r²SCAN+rVV10 predicts that monoclinic Ag3SrSb2 (space group C2/m, No. 12) has a mean Bader charge (Sr) of 1.43 e, a mean Bader charge (Ag) of -0.08 e and a mean Bader charge (Sb) of -0.59 e.
r²SCAN+rVV10 predicts that orthorhombic TlIO2Cl2 (space group Cmcm, No. 63) has an electron density of states mass of 1.4 m_e, an effective density of conduction states at 300 K of 4e+19 per cm³, a distance to the next conduction band of 1.51 eV, a hole mass of 0.53 m_e, a hole density of states mass of 1.5 m_e and an effective density of valence states at 300 K of 4.6e+19 per cm³.